DFT results

Crystal; Symmetry; Case; Theory; Remark; Result
Ga4TeSe3; P3m1, No. 156; (0001) biaxial strain, ε = -3%; PET-MAD-S 1.6+D3(BJ) (machine-learned potential); -; "ΔE vs. the undeformed cell 17.10 meV atom⁻¹; ⟨σ∥⟩ (tension positive) -3.735 GPa"
Nb5Ti3N8; P2/m, No. 10; -3% strain along the [010] axis, no transverse cell relaxation; MACE-MPA-0 (machine-learned potential); -; "ΔE vs. the undeformed cell 14.89 meV atom⁻¹; axial stress under uniaxial loading (tensile positive) -15.83 GPa"
Ge5Si; P-3m1, No. 164; (0001) biaxial strain, ε = -3%; Tersoff (force field); -; "ΔE vs. the undeformed cell 24.94 meV atom⁻¹; ⟨σ∥⟩ (tension positive) -6.257 GPa"
barium aluminum tantalate (Ba2AlTaO6); P4/mmm, No. 123; +1.8% shear, axes [100] and [001]; DFT-PBEsol; -; "ΔE vs. the undeformed cell 1.673 meV atom⁻¹; shearing stress (τ) 2.320 GPa"
cubic CsPbF3; Pm-3m; -2% biaxial strain in the (001) plane; DFT-r2SCAN; -; "ΔE vs. the undeformed cell 7.908 meV atom⁻¹; ⟨σ∥⟩ (tension positive) -2.688 GPa"
SnSi5; I-4m2, No. 119; -3.6% strain along the [100] axis, no transverse cell relaxation; MACE-MPA-0 (machine-learned potential); -; "ΔE vs. the undeformed cell 12.77 meV atom⁻¹; axial stress under uniaxial loading (tensile positive) -5.064 GPa"
carbon (C); -; two-dimensional crystal, +1.2% in-plane biaxial strain; DFT-PBE; -; "ΔE vs. the undeformed cell 8.876 meV atom⁻¹; mean in-plane 2D stress (positive = tensile) 4.682 N/m"
NaOH; Pbcm; +1.5% biaxial strain in the (010) plane; MACE-MPA-0+D3(BJ) (machine-learned potential); doubtful: it relaxed to a cell whose proportions differ from the given one's by over 8%; "ΔE vs. the undeformed cell 0.997 meV atom⁻¹; ⟨σ∥⟩ (tension positive) 1.107 GPa"
alpha-SnSe; Pnma; +1.5% uniaxial strain along [100]; rev-vdW-DF2; -; "ΔE vs. the undeformed cell 0.964 meV atom⁻¹; axial stress under uniaxial loading (tensile positive) 0.766 GPa"
LuH3O3; P6_3, No. 173; (11-20) biaxial strain, ε = +1.5%; PET-MAD-S 1.6 (machine-learned potential); -; "ΔE vs. the undeformed cell 1.889 meV atom⁻¹; ⟨σ∥⟩ (tension positive) 2.470 GPa"
Al8C4S3O; R3m; +1.5% biaxial strain in the (0001) plane, other dimensions held; DFT-PBEsol; -; "ΔE vs. the undeformed cell 6.064 meV atom⁻¹; ⟨σ∥⟩ (tension positive) 4.431 GPa"
W3S5Te; -; two-dimensional crystal, -0.75% in-plane biaxial strain; Stillinger-Weber (force field); -; "ΔE vs. the undeformed cell 1.490 meV atom⁻¹; mean in-plane 2D stress (positive = tensile) -1.098 N/m"
Mn3Ga; Pm-3n; +1% uniaxial strain along [111], other dimensions held; DFT-r2SCAN; doubtful; "ΔE vs. the undeformed cell 0.690 meV atom⁻¹; axial stress under uniaxial loading (tensile positive) 1.610 GPa"
γ-cuprous bromide; -; (001) plane strained biaxially by +3%, remaining dimensions unchanged; PET-OMAD-S (machine-learned potential); -; "ΔE vs. the undeformed cell 12.69 meV atom⁻¹; ⟨σ∥⟩ (tension positive) 2.897 GPa"
rutile MgF2; P42/mnm; +3% biaxial strain in the (001) plane; DFT (LDA); -; "ΔE vs. the undeformed cell 10.44 meV atom⁻¹; ⟨σ∥⟩ (tension positive) 5.636 GPa"
WMo3Te8; Pmm2, No. 25; -0.5% uniaxial strain parallel to [100]; rev-vdW-DF2; -; "ΔE vs. the undeformed cell 0.262 meV atom⁻¹; axial stress under uniaxial loading (tensile positive) -0.609 GPa"
NaFe2O3; P-3m1, No. 164; -0.75% uniaxial strain parallel to [1-100]; MACE-MPA-0 (machine-learned potential); not the ground state; "ΔE vs. the undeformed cell 0.261 meV atom⁻¹; axial stress under uniaxial loading (tensile positive) -1.007 GPa"
8H-zinc(II) sulfide; -; (0001) biaxial strain, ε = -3%; Stillinger-Weber (force field); -; "ΔE vs. the undeformed cell 17.31 meV atom⁻¹; ⟨σ∥⟩ (tension positive) -5.795 GPa"
MoP; P-6m2; +3.6% biaxial strain in the (0001) plane, other dimensions held; PET-MAD-S 1.6 (machine-learned potential); -; "ΔE vs. the undeformed cell 46.89 meV atom⁻¹; ⟨σ∥⟩ (tension positive) 13.75 GPa"
HT-clinoenstatite magnesium metasilicate; -; (010) biaxial strain, ε = -1%; PET-OMat-S (machine-learned potential); -; "ΔE vs. the undeformed cell 1.536 meV atom⁻¹; ⟨σ∥⟩ (tension positive) -2.407 GPa"
Mg3Zn2O5; C2/m, No. 12; (001) plane strained biaxially by +1.6%, remaining dimensions unchanged; PBE+D4; -; "ΔE vs. the undeformed cell 5.630 meV atom⁻¹; ⟨σ∥⟩ (tension positive) 5.340 GPa"
sodium manganese(III) oxide (NaMnO2); P2/c, No. 13; (010) plane strained biaxially by -2.4%, remaining dimensions unchanged; SevenNet-l3i5+D3(BJ) (machine-learned potential); -; "ΔE vs. the undeformed cell 10.74 meV atom⁻¹; ⟨σ∥⟩ (tension positive) -6.816 GPa"
Sn4Ge3Si3; Imm2; +0.75% uniaxial strain along [001]; DFT-PBE; -; "ΔE vs. the undeformed cell 0.298 meV atom⁻¹; axial stress under uniaxial loading (tensile positive) 0.489 GPa"
Pd3Sn; Pmmn; +1.6% biaxial strain in the (100) plane, other dimensions held; PET-OMat-S (machine-learned potential); -; "ΔE vs. the undeformed cell 8.200 meV atom⁻¹; ⟨σ∥⟩ (tension positive) 4.761 GPa"
PbSnAs2; R3m, No. 160; (0001) biaxial strain, ε = -0.8%; SevenNet-l3i5+D3(BJ) (machine-learned potential); -; "ΔE vs. the undeformed cell 0.898 meV atom⁻¹; ⟨σ∥⟩ (tension positive) -0.545 GPa"
Hf2CoPtSi4; Pm; +4.5% biaxial strain in the (001) plane; MACE-MPA-0 (machine-learned potential); doubtful: it relaxed to a cell whose proportions differ from the given one's by over 8%; "ΔE vs. the undeformed cell 28.88 meV atom⁻¹; ⟨σ∥⟩ (tension positive) 5.726 GPa"
rhombohedral lanthanum gallium oxide; -; (0001) biaxial strain, ε = +1.5%; PET-OMAD-S (machine-learned potential); -; "ΔE vs. the undeformed cell 5.058 meV atom⁻¹; ⟨σ∥⟩ (tension positive) 3.906 GPa"
SrYCo4C4; F222, No. 22; (001) plane strained biaxially by -3%, remaining dimensions unchanged; PET-OMat-S (machine-learned potential); -; "ΔE vs. the undeformed cell 28.97 meV atom⁻¹; ⟨σ∥⟩ (tension positive) -14.31 GPa"
4H-carborundum; P6_3mc, No. 186; (0001) plane strained biaxially by -3.6%, remaining dimensions unchanged; Tersoff (force field); -; "ΔE vs. the undeformed cell 55.33 meV atom⁻¹; ⟨σ∥⟩ (tension positive) -25.62 GPa"
BaAgAs; P6_3/mmc, No. 194; (10-10) biaxial strain, ε = -3%; MACE-MPA-0 (machine-learned potential); -; "ΔE vs. the undeformed cell 14.84 meV atom⁻¹; ⟨σ∥⟩ (tension positive) -2.980 GPa"
Sc3In2Al3N8; C2/m, No. 12; +3.38% shear, axes [100] and [010]; DFT-PBEsol; -; "ΔE vs. the undeformed cell 6.403 meV atom⁻¹; shearing stress (τ) 5.738 GPa"
bismuth(III) telluride (Bi2Te3); R-3m, No. 166; (0001) plane strained biaxially by +2%, remaining dimensions unchanged; r2SCAN+rVV10; -; "ΔE vs. the undeformed cell 7.320 meV atom⁻¹; ⟨σ∥⟩ (tension positive) 1.635 GPa"